DFT results

Calculations on Au on Si's site next to interstitial H in diamond cubic Si (Fd-3m) (charge 0, spin 1, about Cs symmetry, nucleus: Si with 3 Si at 2.33 to 2.35 Å and 1 Au at 2.48 Å, 2.48 Å from the atom with the most spin, mean of 2 alike) with PBEsol on HSE06 geometries (remark: the ground state is unsure) yield a spin density integrated over the atom's Voronoi cell of 0.218 electrons.